Calculated properties

formula; system; method; remark; result
Br2 adsorbed on Si(100)-(2×1), with one OH and one H on each dimer, and every OH on the same side of the row; coverage 0.85 per nm², intact; r2SCAN+rVV10; "not checked against measurements; at best metastable, as a reacted form is lower in r2SCAN+rVV10"; adsorption energy, defined as E(adsorbate/surface) − E(surface) − E(free adsorbate) -0.50 eV
surface-bound SiHCl3 on (210)-oriented HfSi (silicon termination, axial lengths b < c < a); -; RPBE//rev-vdW-DF2; "the same calculation in rev-vdW-DF2 missed its lab check; some starts fell apart, so it may be short-lived"; "energy of adsorption (negative = exothermic) -0.52 eV; formation energy referenced to gas-phase HCl, SiH4 and H2 -2.66 eV"
surface-bound Si2Cl6 on (10-11)-oriented hexagonal MoSi2 with silicon termination; -; optB88-vdW//rev-vdW-DF2; the same calculation in rev-vdW-DF2 missed its lab check; "energy of adsorption (negative = exothermic) -0.72 eV; formation energy referenced to gas-phase HCl, SiH4 and H2 -5.63 eV"
SiMe3Cl adsorbed on bare Cu(100); coverage 0.99 per nm², intact; r2SCAN+rVV10; this method missed its lab check; adsorption energy, defined as E(adsorbate/surface) − E(surface) − E(free adsorbate) -0.65 eV
1,2,4-triazole adsorbed on β-Si3N4(0001) with 6.0 F and 6.0 NH per nm²; coverage 0.67 per nm², intact; HSE06-D3//r2SCAN+rVV10; not checked against measurements; adsorption energy, defined as E(adsorbate/surface) − E(surface) − E(free adsorbate) -0.56 eV
adsorption structure of BF3 on dehydrated a-SiO2 bearing 1.4 free OH nm⁻² and strained, surface-exposed silicon atoms; coverage 0.69 per nm², intact; HSE06-D3//r2SCAN+rVV10; "the same calculation in r2SCAN+rVV10 missed its lab check; one small patch, and a learned potential made the glass; the surface is metastable, as it has a lower form; at best metastable, as a reacted form is lower in r2SCAN+rVV10"; adsorption energy, defined as E(adsorbate/surface) − E(surface) − E(free adsorbate) -0.68 eV
NH3 on the chlorinated (-111) surface of monoclinic HfO2, carrying 2.3 terminal and 6.9 bridging Cl per nm²; coverage 0.76 per nm², intact; RPBE-D3//r2SCAN+rVV10; not checked against measurements; adsorption energy, defined as E(adsorbate/surface) − E(surface) − E(free adsorbate) -0.50 eV
In(acac)3 adsorbed on hydroxylated β-Ga2O3(010), with 5.8 terminal OH and 5.8 bridging OH per nm²; coverage 0.49 per nm², intact; HSE06-D3//r2SCAN+rVV10; "not checked against measurements; partly dissociated, with a bond stretched by over 18%"; adsorption energy, defined as E(adsorbate/surface) − E(surface) − E(free adsorbate) -1.69 eV
AlI3* on Mo(111); -; r2SCAN+rVV10//rev-vdW-DF2; the same calculation in rev-vdW-DF2 missed its lab check; "energy of adsorption (negative = exothermic) -5.09 eV; E_f [reference phases: Al(s), HI(g), H2(g)] -7.93 eV"
HF on Ru(0001) bearing a (2×2) quarter layer of O at hcp sites; coverage 0.99 per nm², intact; RPA@PBEsol//r2SCAN+rVV10; not checked against measurements; adsorption energy, defined as E(adsorbate/surface) − E(surface) − E(free adsorbate) -0.28 eV
SiCl4 on fluorinated TiO2(101) (anatase) carrying 5.2 terminal F and 5.2 bridging F per square nanometre; coverage 0.86 per nm², intact; HSE06-D3//r2SCAN+rVV10; not checked against measurements; adsorption energy, defined as E(adsorbate/surface) − E(surface) − E(free adsorbate) -0.49 eV
AlH(CH3)Cl adsorbed on the Al-terminated θ-CuAl2(001) surface; -; RPBE//rev-vdW-DF2; the same calculation in rev-vdW-DF2 missed its lab check; "energy of adsorption (negative = exothermic) -1.18 eV; E_form using solid Al and CH4, HCl and H2 gases as references -1.17 eV"
adsorbed F atom on the bare (110) surface of RuAl; coverage 1.00 per nm²; vdW-DF2; the same calculation in r2SCAN+rVV10 missed its lab check; "adsorption energy, defined as E(adsorbate/surface) − E(surface) − E(free adsorbate) -4.65 eV; E_ads (vs. ½ F2) -3.74 eV"
CpH* on Ir(211); -; optB88-vdW//rev-vdW-DF2; the same calculation in rev-vdW-DF2 missed its lab check; "energy of adsorption (negative = exothermic) -3.20 eV; formation energy w.r.t. CH4(g) + H2(g) 2.77 eV"
hexafluoroacetylacetone (enol) adsorbed on hydroxylated hexagonal La2O3(0001), with 10.0 OH per nm²; coverage 0.83 per nm², intact; r2SCAN+rVV10; "not checked against measurements; one of several forms of this termination; the surface is metastable, as it has a lower form; a bond of the surface opens"; adsorption energy, defined as E(adsorbate/surface) − E(surface) − E(free adsorbate) -2.03 eV
AlCl3 adsorbed on bare zinc-blende ZnS(110); coverage 0.82 per nm², intact; r2SCAN+rVV10; "this method missed its lab check; counts from the monomer, though the vapour can be largely dimers"; adsorption energy, defined as E(adsorbate/surface) − E(surface) − E(free adsorbate) -2.02 eV
H2O adsorbed on bare wurtzite ZnO(10-10); coverage 0.75 per nm², intact; r2SCAN+rVV10; -; adsorption energy, defined as E(adsorbate/surface) − E(surface) − E(free adsorbate) -1.28 eV
AlCl3 adsorbed on amorphous InGaZnO4 with 6.9 OH per nm²; coverage 0.86 per nm², intact; HSE06-D3//r2SCAN+rVV10; "not checked against measurements; one small patch, and a learned potential made the glass; counts from the monomer, though the vapour can be largely dimers; the surface is metastable, as it has a lower form; a bond of the surface opens"; adsorption energy, defined as E(adsorbate/surface) − E(surface) − E(free adsorbate) -2.92 eV
pyridine adsorbed on bare GaAs(110); coverage 0.74 per nm², intact; r2SCAN+rVV10; this method missed its lab check; adsorption energy, defined as E(adsorbate/surface) − E(surface) − E(free adsorbate) -1.39 eV
SiH2(NEt2)2 adsorbed on bare AlN(10-10); coverage 0.59 per nm², intact; r2SCAN+rVV10; "not checked against measurements; partly dissociated, with a bond stretched by over 18%"; adsorption energy, defined as E(adsorbate/surface) − E(surface) − E(free adsorbate) -4.53 eV
SiH4 adsorbed on Ge(100)-(2×1), with one SH and one H on each dimer, and every SH on the same side of the row; coverage 0.78 per nm², intact; HSE06-D3//r2SCAN+rVV10; not checked against measurements; adsorption energy, defined as E(adsorbate/surface) − E(surface) − E(free adsorbate) -0.28 eV
trisilylamine adsorbed on hydroxylated monoclinic ZrO2(-111), with 4.5 bridging OH per nm²; coverage 0.75 per nm², intact; HSE06-D3//r2SCAN+rVV10; not checked against measurements; adsorption energy, defined as E(adsorbate/surface) − E(surface) − E(free adsorbate) -1.93 eV
AlMe3 adsorbed on hydroxylated MgO(111), with 13.1 bridging OH per nm²; coverage 1.09 per nm², intact; RPBE-D3//r2SCAN+rVV10; "not checked against measurements; counts from the monomer, though the vapour can be largely dimers"; adsorption energy, defined as E(adsorbate/surface) − E(surface) − E(free adsorbate) -1.71 eV
SiH2(NHtBu)2 adsorbed on Si0.5Ge0.5(100)-(2×1), with one Cl on each dimer atom; coverage 0.41 per nm², intact; r2SCAN+rVV10; "not checked against measurements; one random arrangement of the alloy"; adsorption energy, defined as E(adsorbate/surface) − E(surface) − E(free adsorbate) -0.50 eV
InMe3 adsorbed on W(110), with half a layer of O in threefold hollows (2×1); coverage 0.88 per nm², intact; r2SCAN+rVV10; "not checked against measurements; at best metastable, as a reacted form is lower in r2SCAN+rVV10"; adsorption energy, defined as E(adsorbate/surface) − E(surface) − E(free adsorbate) -0.92 eV
HCHO(ads) on TaSi2(10-12) with Si termination; -; r2SCAN+rVV10//rev-vdW-DF2; "the same calculation in rev-vdW-DF2 missed its lab check; the surface itself rearranges"; "energy of adsorption (negative = exothermic) -2.19 eV; formation energy referenced to gas-phase CH4, H2O and H2 0.42 eV"
hexafluoroacetylacetone (enol) adsorbed on amorphous Al2O3 with 7.2 OH per nm²; coverage 0.90 per nm², intact; rev-vdW-DF2//r2SCAN+rVV10; "not checked against measurements; one small patch, and a learned potential made the glass; the surface is metastable, as it has a lower form"; adsorption energy, defined as E(adsorbate/surface) − E(surface) − E(free adsorbate) -1.18 eV
adsorbed SiH2Cl2 on CoSi(100) (mixed Co/Si termination, Cl precoverage 8.5 nm⁻²); 1.17 nm² cell; rev-vdW-DF2; "this method missed its lab check on clean surfaces; the surface itself rearranges; it may split as it lands"; energy of adsorption (negative = exothermic) -0.31 eV
CH3(ads) on Al3Ti(110) with Al termination; -; RPBE//rev-vdW-DF2; the same calculation in rev-vdW-DF2 missed its lab check; "energy of adsorption (negative = exothermic) -1.61 eV; formation energy w.r.t. CH4(g) + H2(g) 0.76 eV"
MgCp2 adsorbed on hydroxylated bixbyite Y2O3(111), with 3.1 bridging OH per nm²; coverage 0.52 per nm², intact; RPBE-D3//r2SCAN+rVV10; "not checked against measurements; partly dissociated, with a bond stretched by over 18%"; adsorption energy, defined as E(adsorbate/surface) − E(surface) − E(free adsorbate) -1.72 eV
Rh(C2H4)2(acac)* on Rh(211); acac: acetylacetonate; r2SCAN+rVV10//rev-vdW-DF2; "the same calculation in rev-vdW-DF2 missed its lab check; the slab's lower magnetic state isn't used"; "energy of adsorption (negative = exothermic) -3.37 eV; E_form using solid Rh and CH4, H2O and H2 gases as references 7.77 eV"